Calculated properties

Q: What does optB86b-vdW on r²SCAN geometries give for vacancy-mediated Li diffusion in hafnium [P6₃/mmc] (on Hf's site, paired with a vacancy of Hf) (remark: the same calculation in r2SCAN missed its lab check on differences between solutes)?
A: The intrinsic diffusion activation energy (equilibrium vacancies) is 3.15 eV and the Q at fixed vacancy concentration is 0.83 eV.

Task: estimate the rev-vdW-DF2 result for bond cleavage in SiH₂Cl₂* giving SiH₂Cl* + Cl* on Si-terminated C54-TiSi₂(111) after preadsorption of 5.9 I atoms nm⁻² (1.36 nm² cell) (remark: not checked against measurements; the surface itself rearranges; the layer rearranges into a lower form than its reference; the layer has a lower arrangement that the search missed).
Answer: energy of reaction with all species adsorbed separately 0.12 eV

Q: What does r²SCAN+rVV10 give for the reaction O-Y(MeCp)2* + H2O → O-Y(MeCp)(OH)* + MeCpH (co-reactant's ligand exchange; following O-H* + Y(MeCp)3 → O-Y(MeCp)2* + MeCpH; the grafted Y is bonded to one O and one OH of the surface) on α-cristobalite SiO₂(101) surface with 4.9 single silanol groups/nm² (1.63 nm² cell)?
A: The Y-C distance at the transition state (a bond that the reaction breaks, longest of 5) is 2.96 Å and the lower limit for the imaginary reaction-coordinate frequency of the activated complex is 692 1/cm.

Task: estimate the ωB97M-V//ωB97X-D3(BJ) result for the reactant complex (RC) for the ligand-exchange reaction VCl₄ + AlH(CH₃)₂ → VHCl₃ + Al(CH₃)₂Cl in the gas phase (doublet) (remark: not checked against measurements).
Answer: enthalpy change from the free reactants at 298 K -22.1 kJ mol⁻¹

Q: What does DFT (r2SCAN) give for the (111) surface plane of Cu₃Pd [Pm3̄m] (L12 structure, 17.0 Å slab, relaxed in the 1×1 cell, cut between atomic planes 2.12 Å apart, with Cu and Pd outermost on both sides, for the Pd atom 2.14 Å below the outermost atom)?
A: The outward displacement from the ideal bulk position is 0.00 Å, the in-plane displacement from the bulk position is 0.00 Å, the q_Bader is -0.36 e and the minimum Pd-Cu distance is 2.58 Å.

Task: estimate the transition-state theory on RPBE with r²SCAN+rVV10's prefactor result for a single chromium adatom at the B-type step edge, with its triangular microfacet, on copper (111) (remark: the same calculation in r2SCAN+rVV10 missed its lab check on barriers; only a scale, as the barrier is under 3 kT).
Answer: Γ_hop per path on the terrace at 25 °C 8e+11 s⁻¹, Γ_hop per path on the terrace at 100 °C 9.1e+11 s⁻¹, Γ_hop per path on the terrace at 250 °C 1.1e+12 s⁻¹ and Γ_hop per path on the terrace at 400 °C 1.2e+12 s⁻¹

Q: What does rev-vdW-DF2//r²SCAN+rVV10 give for the ligand transfer F* + TaCl5 → Cl* + TaFCl4, which hands Cl to a top Al atom (originally bonded to 3 O and 3 F) on fluorinated α-Al2O3(0001), with 15.3 F per nm² (1.37 nm² cell) (remark: not checked against measurements; a surface atom is also pulled from its site; the product has a lower form)?
A: The E_rxn, isolated reactants to isolated products is 2.23 eV and the energy change on desorption of the gaseous product is 0.58 eV.

Task: estimate the r²SCAN with HSE06 band edges result for Ir on Zn's site in zinc-blende ZnS [F-43m] (in the growth that favours it most, with chemical potentials relative to the elements of 0 eV for Ir and -1.12 eV for Zn) (remark: not checked against measurements).
Answer: defect formation energy at the valence band maximum (q = +2) 0.95 eV, defect formation energy at the valence band maximum (q = +1) 1.44 eV, defect formation energy at the valence band maximum (q = 0) 2.51 eV, defect formation energy at the valence band maximum (q = -1) 5.07 eV, defect formation energy at the valence band maximum (q = -2) 8.37 eV and defect formation energy at the valence band maximum (q = -3) 12.10 eV

Task: estimate the DD-PBE0 on r²SCAN geometries result for an Ru atom dissolved interstitially in amorphous TeO₂ (mean over cells' lowest sites) (remark: not checked against measurements; a learned potential made the glass).
Answer: (+4/+3) CTL above the VBM 1.65 eV, (+3/+1) CTL above the VBM 2.04 eV, (+1/0) CTL above the VBM 2.68 eV and (0/−1) CTL above the VBM 2.85 eV

Task: estimate the r²SCAN-D4//ωB97X-D3(BJ) result for the homogeneous gas reaction in which MoH₃Cl₂ and SiH₄ swap ligands to yield MoH₄Cl and SiH₃Cl (remark: not checked against measurements).
Answer: H(products) − H(reactants) at 298 K 72.2 kJ mol⁻¹

Q: What does DFT (r2SCAN) give for cadmium telluride [F4̄3m] (in shear on (111) along [-1-12], other stresses relaxed) (remark: on a k-mesh that may miss the band edges; past the first instability in r2SCAN)?
A: The calculated Eg at 28% strain in shear is 0.54 eV, the calculated Eg at 31.5% strain in shear is 0.33 eV, the calculated Eg at 35% strain in shear is 0.15 eV, the calculated Eg at 38.5% strain in shear is 0.00 eV, the calculated Eg at 40.2% strain in shear is 0.00 eV and the calculated Eg at 42% strain in shear is 0.00 eV.

Task: estimate the r²SCAN+rVV10//rev-vdW-DF2 result for the reaction Ni(iPr-amd)2(g) + 2 SiH4(g) → NiSi2(s) + 2 CH3CH(CH3)NCHCH3(g) + 2 CH3CHCH2(g) + H2(g) + 2 NH3(g) (iPr-amd: N,N'-diisopropylacetamidinate) (remark: this method missed its lab check, putting depositions too far uphill).
Answer: electronic contribution to the reaction energy -1.69 eV, reaction free energy at 200 °C with each gas at 1 bar -4.81 eV, reaction free energy at 300 °C with each gas at 1 bar -5.48 eV and reaction free energy at 400 °C with each gas at 1 bar -6.15 eV

Q: What does r²SCAN+rVV10 give for the reaction SnCl4(g) → SnCl3* + Cl* (dissociative adsorption; SnCl3 goes to the Ge rest atom and Cl to the Ge adatom) at an adatom and the nearest rest atom (bare Ge and bare Ge) on 2×2 adatom structure of clean Ge(111) (1.66 nm² cell) (remark: not checked against measurements)?
A: The reactant adsorption energy (negative if bound) is -1.22 eV and the reaction energy relative to the separated reactants is -2.04 eV.

Task: estimate the hybrid DFT (HSE06) result for an added O atom (bonded to 2 Si at 1.61 to 1.65 Å with an angle of 137°; 0.8 Å into the Si from the Si/SiO2 interface at the channel's upper face) at interstitial O (charge 0; 0.8 Å into the Si from the Si/SiO2 interface at the channel's upper face) in a stack of HfO₂ on SiO₂/Si(001) (remark: one small model of the interface).
Answer: net charge on O from ground-state IAO population analysis -0.91 e

Task: estimate the LAK + Landauer transport result for solute Ru at the Σ11 (332) [11̄0] symmetric tilt boundary of a bcc Mo bicrystal (substituting for Mo, 1.07 solute atoms per nm²) (remark: the same calculation in r2SCAN missed its lab check on pure metals' clean boundaries; may not be converged).
Answer: segregation-induced change in GB specific resistance -0.038 fΩ m², area-normalized resistance 0.919 fΩ m², mean electron reflectance 51.5 % and Landauer–Büttiker conductance per unit area 0.5607 ×10¹⁵ S/m²

Task: estimate the hybrid DFT (HSE06) result for Sb_Si in sinoite (disilicon dinitride oxide) (net spin 1 μB at charge 0 and 0 μB at charge -1) (remark: such values missed their lab check).
Answer: Franck–Condon energy EFC in final charge state 0, from the ground-state geometry of initial charge state -1 1.25 eV, S (q = 0, from the q = -1 geometry) 39, effective mode energy in charge state 0, one-dimensional 0/-1 configuration coordinate 27 meV, Franck–Condon energy EFC in final charge state -1, from the ground-state geometry of initial charge state 0 1.36 eV, S (q = -1, from the q = 0 geometry) 37 and effective mode energy in charge state -1, one-dimensional 0/-1 configuration coordinate 32 meV

Task: estimate the hybrid DFT (HSE06) result for B_O in bixbyite indium sesquioxide [Ia3̄] (charge +5, B relaxed off the site, like an interstitial beside a vacancy).
Answer: boron–oxygen separation for the 4th closest O in the combined coordination environment of B and its unrelaxed site 1.50 Å, stretching constant k(B–O) for the 4th nearest O among atoms neighboring B or its starting site 8.7 eV/Å², boron–indium separation (2 closest In atoms neighbouring B or its initial position) 2.69 Å, spring constant for stretching between boron and each of the 2 closest indium atoms adjacent to it or to its initial position 5.0 eV/Å², distance r(B–In) to the 3rd nearest of the In atoms adjacent to B or to its site before relaxation 2.73 Å and B–In stretching force constant for the 3rd nearest In among the neighbors of B and of its initial site 4.6 eV/Å²

Task: estimate the DFT (r2SCAN) result for a free-standing 1.27 nm thick (101) film of Os2Al3 [I4/mmm] (21 atomic layers, both faces Al-terminated and cut 0.59 Å above the next Al layer, 300 K, current along [010]) (remark: not checked against measurements; magnetic here, unlike the bulk, perhaps spuriously; functionals differ widely on its moments).
Answer: ballistic conductance per unit width 6.63 G₀/nm, Sharvin conductance per unit area 0.403 ×10¹⁵ S/m², ratio of ballistic conductance per cross-sectional area to that of the bulk 0.755, fraction of bulk conductivity at the same constant scattering time 0.644 and percentage of ballistic conductance carried by majority-spin electrons 54 %

Task: estimate the DFT (r2SCAN) result for a defect pair of vanadium at the Si position and Be at the Si position in 4H-silicon carbide [P6₃mc] (4H polytype, charge -1, on the Si site with 4 C at 1.88 to 1.89 Å and the Si site with 4 C at 1.89 to 1.90 Å, atom: C with 1 V at 1.83 Å, 2 Si at 1.85 to 1.86 Å and 1 Be at 2.05 Å, 1.8 Å from the defect).
Answer: ground-state partial charge on carbon from Bader analysis -2.15 e and defect-induced change in the Bader charge on carbon 0.58 e

Task: estimate the DFT (r2SCAN) result for an O atom (bonded to 3 In and 1 Zn; 3.65 Å from the defect) at interstitial H (charge +1; as a hydroxyl; nearest metals In at 2.6 Å, In at 2.6 Å, Ga at 2.6 Å, Ga at 2.7 Å and In at 3.0 Å) in amorphous In-Ga-Zn-O (In:Ga:Zn = 3:2:1) (remark: not checked against measurements; a learned potential made the glass; without the cell's charged background, about 0.2 eV higher per unit of positive charge; with the core hole its sign may differ).
Answer: initial-state oxygen 1s core-electron binding energy minus its mean value in the film without defects 0.40 eV and O 1s binding energy shift without final-state effects, relative to the same atom in the absence of the defect 0.06 eV

Q: What does RPBE give for ruthenium metal [Fm3̄m] (under a constant hydrostatic pressure of 8 GPa, in shear on (111) along [11-2], other stresses relaxed, stress and strain counted from the hydrostatic state)?
A: The τ_true(γ = 1.4%) is 2.06 GPa, the τ_true(γ = 3.5%) is 5.06 GPa and the τ_true(γ = 7%) is 10.2 GPa.

Q: What does G0W0@ωB97X-D3(BJ)//ωB97X-D3(BJ) give for gaseous SnH3(SH) (name: trihydrido(sulfanyl)tin)?
A: The binding energy of occupied level 1, counted from the highest, with levels of like energy grouped is 9.8 eV.

Q: What does optB88-vdW//rev-vdW-DF2 give for the reaction Al(N(CH3)2)2* + CuI* → Al(N(CH3)2)2I* + Cu* on Al/Cu-terminated θ-CuAl2(101) (remark: this method puts whole depositions too far uphill)?
A: The energy of reaction with all species adsorbed separately is -0.47 eV.

Task: estimate the HSE06+rVV10 on r²SCAN+rVV10 geometries result for Cs single atom + V_S(top) + V_S(bottom), nearest pair, in free-standing 1T-PtS₂ monolayer (remark: the same calculation in r2SCAN+rVV10 missed its lab check; the empty opening is metastable).
Answer: depth of the deepest binding site below the free-atom energy (positive if bound) 3.77 eV, ETS (through-sheet penetration, free atom = 0) 0.66 eV, energy of the lowest-energy site referenced to the adatom on the pristine sheet -1.47 eV and energy at the top of the pass-through path measured from the adatom state on the pristine monolayer 2.97 eV